According to r²SCAN, ordered Mo1.5W1.5Al4 (space group #38) (remark: doubtful: the cell and its end members may not have kept one structure) has an energy of mixing from W3Al4 and Mo3Al4 in the I4/mmm structure of 0.907 meV/atom.